thallium(I) hexafluoroantimonate in No. 166, C2/m starting geometry by DFT-r2SCAN => shear modulus (VRH average) 8.38 GPa, VRH Young's modulus 22.47 GPa, C11 44.69 GPa, C12 20.79 GPa, C13 10.87 GPa
Nb1 Pt2 in No. 227 by PET-OMat-S (machine-learned potential) => shear modulus (VRH average) 102.4 GPa, VRH Young's modulus 268.0 GPa, C11 326.2 GPa, C12 187.4 GPa, C44 132.9 GPa, Poisson's ratio from the Hill-averaged bulk and shear moduli 0.309
S2 Se1 Y2 in No. 71 by DFT-PBEsol => shear modulus (VRH average) 26.24 GPa, VRH Young's modulus 67.75 GPa, ω<sub>max</sub>(Γ) of the simulation cell 305.1 cm^-1, Poisson's ratio from the Hill-averaged bulk and shear moduli 0.291, longitudinal sound velocity v<sub>l</sub> (polycrystalline) 4.723 km/s, speed of sound (shear waves, polycrystal) 2.564 km/s
Ga5 Ni2 Sr1 in No. 71 by PET-OMat-S (machine-learned potential) => shear modulus (VRH average) 37.99 GPa, VRH Young's modulus 97.44 GPa, Poisson's ratio from the Hill-averaged bulk and shear moduli 0.282, longitudinal sound velocity v<sub>l</sub> (polycrystalline) 4.387 km/s, speed of sound (shear waves, polycrystal) 2.416 km/s, elastic Debye temperature θ<sub>D</sub> 307.9 K
ε-titanium(II) oxide by MACE-MPA-0 (machine-learned potential) => shear modulus (VRH average) 64.45 GPa, VRH Young's modulus 172.8 GPa, C11 252.7 GPa, C12 147.0 GPa, C13 133.4 GPa, C33 291.2 GPa
Ag2ScGaS4 in I-42m by MACE-MPA-0 (machine-learned potential) => shear modulus (VRH average) 12.80 GPa, VRH Young's modulus 35.62 GPa, C11 66.82 GPa, C12 56.80 GPa, C13 47.91 GPa, C33 58.93 GPa
ordered Cd<sub>0.25</sub>Zn<sub>0.75</sub>Te in No. 121 by DFT-r2SCAN => shear modulus (VRH average) 22.20 GPa, VRH Young's modulus 57.61 GPa, C11 66.58 GPa, C12 37.89 GPa, C13 37.86 GPa
Mo2 Ru5 in No. 166 by PET-OMAD-S (machine-learned potential) => shear modulus (VRH average) 128.4 GPa, VRH Young's modulus 336.4 GPa, C11 496.0 GPa, C12 212.3 GPa, C13 170.2 GPa, C33 557.4 GPa
Sc2InGaO6 in R3 by DFT-PBEsol => shear modulus (VRH average) 73.66 GPa, VRH Young's modulus 195.2 GPa, C11 309.2 GPa, C12 162.1 GPa, C13 123.2 GPa
Ti2CSb in P63/mmc by PET-OMat-S (machine-learned potential) => shear modulus (VRH average) 70.09 GPa, VRH Young's modulus 177.9 GPa, C11 215.4 GPa, C12 98.91 GPa, C13 79.75 GPa, C33 209.2 GPa
La3RuGa in Fmmm by PET-MAD-S 1.6 (machine-learned potential) => shear modulus (VRH average) 18.88 GPa, VRH Young's modulus 51.14 GPa, Poisson's ratio from the Hill-averaged bulk and shear moduli 0.354, longitudinal sound velocity v<sub>l</sub> (polycrystalline) 3.337 km/s, speed of sound (shear waves, polycrystal) 1.586 km/s, elastic Debye temperature θ<sub>D</sub> 179.3 K
Sc5GaTe4 in I4/m by PET-OMat-S (machine-learned potential) => shear modulus (VRH average) 29.57 GPa, VRH Young's modulus 76.01 GPa, C11 109.5 GPa, C12 36.69 GPa, C13 23.28 GPa, C33 147.2 GPa
C2 Ga1 O1 Ti4 in No. 187 by MACE-MPA-0 (machine-learned potential) => shear modulus (VRH average) 87.34 GPa, VRH Young's modulus 219.9 GPa, C11 293.1 GPa, C12 85.70 GPa, C13 80.84 GPa, C33 286.3 GPa
Co1 Nb1 Sc1 Si2 in No. 12 by PET-OMat-S (machine-learned potential) => shear modulus (VRH average) 93.62 GPa, VRH Young's modulus 234.6 GPa, Poisson's ratio from the Hill-averaged bulk and shear moduli 0.253, longitudinal sound velocity v<sub>l</sub> (polycrystalline) 7.112 km/s, speed of sound (shear waves, polycrystal) 4.091 km/s, elastic Debye temperature θ<sub>D</sub> 548.2 K
Co3 Ni2 Pt1 in No. 156 by EAM (force field) => shear modulus (VRH average) 61.57 GPa, VRH Young's modulus 165.5 GPa, C11 274.6 GPa, C12 134.7 GPa, C13 116.1 GPa, C33 305.9 GPa
Ni1 Pt2 Sn1 in No. 123 by SevenNet-l3i5 (machine-learned potential) => shear modulus (VRH average) 50.60 GPa, VRH Young's modulus 138.9 GPa, C11 238.4 GPa, C12 152.2 GPa, C13 146.7 GPa, C33 260.6 GPa